DFT results

Ba2YVO6 (Fm-3m) by r2SCAN meta-GGA -> energy offset between the first and second valence bands 0.00 eV
KAuPSeS2 (C2/m) by r2SCAN+rVV10 -> energy offset between the first and second valence bands 0.16 eV